Calculated properties

Formula & Space group & Case & Functional & Net spin on the atom (in its Voronoi cell) [electrons] \\
\hline
C & Fd-3m & Mg on C's site next to Si on C's site, charge -1, spin 1/2, about Cs symmetry, nucleus: C with 4 C at 1.55 to 1.58 Å, 2.56 Å from the atom with the most spin, mean of 2 alike & r2SCAN on HSE06 geometries & 0.013 \\
hafnon (HfSiO$_{4}$) & - & Si-site Al adjacent to Si-site B, charge -1, spin 1/2, about Cs symmetry, nucleus: Si with 4 O at 1.63 to 1.64 Å, 4.15 Å from the atom with the most spin & DD-PBE0 on HSE06 geometries & 0.000 \\
3C-SiC & F-43m & Ru on Si's site, 3C polytype, charge +1, spin 1/2, about D2d symmetry, nucleus: Si with 4 C at 1.88 to 1.89 Å, 5.35 Å from the atom with the most spin, mean of 4 alike & DD-PBE0 on HSE06 geometries & 0.001 \\
baddeleyite-type HfO$_{2}$ & - & Hf-site La adjacent to Hf-site W, charge -2, spin 3/2, about C1 symmetry, nucleus: W with 6 O at 2.03 to 2.20 Å, part of the defect and with the most spin & PBEsol on HSE06 geometries & 2.033 \\